- BaAg2HfO4 (space group C2/m): DFT (PBEsol) electron effective mass 0.51 m0
- Cu4IBr3 (space group P-43m): PBEsol+U electron effective mass 0.19 m0